| formula | symmetry | system | method | average volume per atom [Å3/atom] |
|---|---|---|---|---|
| IrPtNi2Si4 | Pm | - | DFT (PBE) | 13.7 |
| shandite-type Rh3Pb2Se2 | - | - | AM05 | 19.3 |
| CdZnSe2 | P3m1 | at 6 GPa | r²SCAN+SOC | 23.5 |
| KLi6Sc | R-3m | - | PET-OMat-S (machine-learned potential) | 27.7 |
| Ba2BiTaO6 | P4/mmm | - | SevenNet-0 (machine-learned potential) | 16.3 |
| Ga2Al3Sb5 | Imm2 | -0.75% isotropic strain within the (100) plane | DFT (r2SCAN) | 29.0 |
| CdSnW2O8 | P2 | - | SevenNet-0 (machine-learned potential) | 14.0 |
| Li2MnN2 | P-3m1 | - | DFT (PBEsol) | 8.2 |